First-principles data

r²SCAN molecular dynamics gives the recoil ejection of Si2Br5 from the surface of surface formed when 13.5 Br atoms per nm² are added to clean Si(100) with p(2×2) dimer buckling (one run with Si2Br5 recoiling as a unit at an initial 1.925 eV along the outward normal, bound to the surface by 1 Si–Si bond, its Si starting 3.48 Å below the uppermost atom, 1.18 nm² supercell at 0 K) (remark: may be off, as the trajectory didn't conserve energy well) a restoring force on the Si2Br5 group at t = 59.45 fs of 1.47 eV/Å, a restoring force on the Si2Br5 group at t = 138.94 fs of 1.74 eV/Å, a restoring force on the Si2Br5 group at t = 365.5 fs of -0.14 eV/Å, a restoring force on the Si2Br5 group at t = 683.47 fs of 0.00 eV/Å, a restoring force on the Si2Br5 group at t = 961.7 fs of -0.08 eV/Å and a restoring force on the Si2Br5 group at t = 1231.97 fs of 0.06 eV/Å.